* rhombohedral AgYSeS in #166: r2SCAN shifted to the HSE06 gap refractive index at 589 nm (across c) 2.91, refractive index at 589 nm (along c) 2.95